Calculated properties

With r2SCAN, we obtain for Hf5Cr3Zn4N4 (space group Cm) (remark: doubtful: the cell and its end members may not have kept one structure) an E$_{mix}$ (ref. Cr$_{2}$ZnN and Hf$_{2}$ZnN, both P63/mmc) of -49.86 meV atom⁻¹.